First-principles data

## InNbO4 (space group P2/c)
r²SCAN results
wavenumber of the lowest-lying optical phonon at the Brillouin zone centre (negative if imaginary): 119.1 cm-1
mean phonon thermal conductivity κph at a temperature of 300 K: 9.623 W m-1 K-1
isotropic average of the lattice thermal conductivity tensor at 300 K in the absence of isotopic disorder: 9.629 W m-1 K-1

## Cd2InLiSe4 (space group No. 121)
N12 results
directional harmonic mean hole mass ⟨1/mh*⟩⁻¹: 0.337 m0
modulus of rigidity (Hill average): 15.55 GPa
VRH Young's modulus: 41.25 GPa
elastic modulus C11: 50.98 GPa
elastic modulus C12: 32.15 GPa
elastic modulus C13: 34.00 GPa